gaseous SiF(NMe2), name: (dimethylamido)fluorosilicon / binary-encounter-Bethe (BEB) theory on Hartree-Fock orbitals with an ωB97M-V threshold (remark: not checked against measurements) / σ_ion (total, electron impact, 70 eV): 11.0 Å² / σ_ion (total, electron impact, 100 eV): 10.9 Å² / σ_ion (total, electron impact, 200 eV): 8.85 Å² / σ_ion (total, electron impact, 500 eV): 5.29 Å² / σ_ion (total, electron impact, 1000 eV): 3.23 Å²
gaseous GeBr3, name: tribromogermyl radical / binary-encounter-Bethe (BEB) theory on Hartree-Fock orbitals with an ωB97M-V threshold (remark: not checked against measurements) / σ_ion (total, electron impact, 70 eV): 14.5 Å² / σ_ion (total, electron impact, 100 eV): 13.5 Å² / σ_ion (total, electron impact, 200 eV): 10.0 Å² / σ_ion (total, electron impact, 500 eV): 5.59 Å² / σ_ion (total, electron impact, 1000 eV): 3.31 Å²